First-principles data

When NaGaCr2O8 (C2/m, monoclinic) (+1.2% (100) biaxial strain) is calculated with GGA-PBEsol, the calculated band gap is 2.12 eV.